hexagonal Hf3Cu4Ge2 (#189) was studied in LDA, where its density of states within about 0.4 eV of the Fermi energy equals 0.325 states/eV per atom.
A sheet of Hf3ZrS12 was studied in vdW-DF2 (remark: doubtful: it includes the strain energy of another functional's geometry), where its mixing enthalpy ΔH_mix with respect to ZrS3 and HfS3 in the same 2D structure equals 0.145 meV/atom.
S incorporated on the F sublattice (S_F) in lithium fluoride (1 of 27 replaced) was studied in vdW-DF2, where its substitution energy equals 7.46 eV.
orthorhombic Ni2CuSn (#63) was studied in MACE-MPA-0 (machine-learned potential), where its heat of formation equals -0.13 eV/atom.
trigonal Mg3Zn2CdTe6 (#157) was studied in TPSS, where its orientationally averaged effective hole mass (harmonic average) equals 0.306 m_e.
Within HSE06@PBE, monoclinic ordered Ge1.5Si1.5N4 (#5) is found to have a theoretical largest eigenvalue gap in the neighborhood of the Fermi level of 4.473 eV and a theoretical E_gap (HOMO-LUMO) of 4.473 eV.
A (010)-oriented surface of MoPt2-type VNi2 (t_film = 8.9 Å) was studied in PBE, where its average nearest-neighbor distance equals 2.495 Å, its separation of the film's two opposite outermost atomic planes equals 7.133 Å and its shortest interatomic distance equals 2.461 Å.
LaLuY2O6 (Cm) was studied in r2SCAN, where its shortest interatomic distance equals 2.193 Å.
Within r2SCAN, a neutral As-site vacancy (V_As) in orthorhombic ordered TaAs0.5P0.5 (#44) (36-atom simulation cell, with respect to the elemental phases) is found to have a defect formation enthalpy ΔH_f of 4.10 eV.
A nanosheet of 4H-stannic sulfide (4 monolayers) was studied in PBE+D3(BJ), where its average nearest-neighbor distance equals 2.582 Å, its z_max − z_min of the atomic positions equals 20.50 Å and its avg. interlayer spacing equals 5.843 Å.
Sn incorporated on the Ga sublattice (Sn_Ga) in monoclinic In2GaSb3 (#8) (1 of 5 replaced) was studied in r²SCAN+D3(BJ) (remark: doubtful: it includes the strain energy of another functional's geometry), where its substitution energy equals 0.68 eV.
The (001) surface of MnRuP2 (P21/m) (12.0 Å film) was studied in PBEsol (remark: doubtful), where its average nearest-neighbor distance equals 2.265 Å, its separation of the film's two opposite outermost atomic planes equals 11.24 Å and its shortest interatomic distance equals 2.212 Å.
The (0001) surface of In (P63/mmc) (8.1 Å film) was studied in PBEsol+SOC (remark: doubtful: it includes the strain energy of another functional's geometry), where its γ_surf equals 0.40 J/m². As measured, In (I4/mmm) has a mean surface energy of 0.674 J/m² (high temperature, near melting point).
Within rev-vdW-DF2, HfPtSi2 (Pmn21) is found to have a density of states within about 0.4 eV of the Fermi energy of 0.341 states/eV per atom.
A neutral Co-site vacancy (V_Co) in orthorhombic IrCoCu2Al4 (#35) (32-atom simulation cell, with respect to the elemental phases) was studied in PBE, where its defect formation enthalpy ΔH_f equals 2.13 eV.
A (100)-oriented surface of tetragonal silicon(IV) oxide (#141) (t_film = 5.3 Å) was studied in r2SCAN, where its E_vac − E_CBM equals 2.27 eV. Experiment gives SiO2 (amorphous) an electron affinity of 0.9 eV (298 K).
Within PBE, Cd incorporated on the Ga sublattice (Cd_Ga) (6-fold site) in monoclinic GaAlGeO5 (#7) (1 of 4 replaced) is found to have a cell parameter a of 5.895 Å, a length of lattice vector b of 8.263 Å, a c of 10.26 Å, an average distance from the impurity site to the 6 nearest atoms of 2.233 Å and a ΔV/V (per-atom volumes) of 4.035 %.
Vanadium incorporated on the W sublattice (site 2 of 4) in trigonal ordered WS1.5Se0.5 (#156) (doped with 8.33% vanadium) was studied in LAK (remark: doubtful), where its net spin magnetization integrated over the cell equals 0.164 μB and its largest on-site spin moment equals 0.103 μB.
A (010)-oriented surface of orthorhombic cadmium monoantimonide (#61) (t_film = 4.1 Å) was studied in r2SCAN, where its VBM depth below vacuum equals 4.65 eV.
The (11-20) surface of TiNiSi4 (R-3m) (5.5 Å film) was studied in PBE, where its density of states within about 0.2 eV of the Fermi energy equals 0.587 states/eV per atom.
Li substituting for Zn in Zn4SnSiO8 (I-4) (1 in 8) was studied in PBEsol, where its substitution energy equals 0.72 eV.
Within r2SCAN, Au incorporated on the Co sublattice (Au_Co) (site 1 of 2) in orthorhombic Co3NiSi8 (#65) (1 of 6 replaced) is found to have a density of states within about 0.4 eV of the Fermi energy of 0.181 states/eV per atom.
A (110)-oriented surface of tetragonal Nb2WCrN2 (#99) (t_film = 4.3 Å) was studied in PBE (remark: doubtful), where its theoretical band gap equals 0.00 eV.
Within PBEsol, monoclinic ordered FeTe0.5Se1.5 (#6) is found to have an enthalpy of mixing ΔH_mix from the Pnnm end members FeTe2 and FeSe2 of 30.30 meV/atom.